## YbRh2 (Fd-3m)
DFT (r2SCAN) results
DOS at the Fermi level: 2.00 per eV per atom

## CrTlK2Cl8 (P2/m)
r2SCAN+U+rVV10 results
ΔHf: -1.46 eV atom⁻¹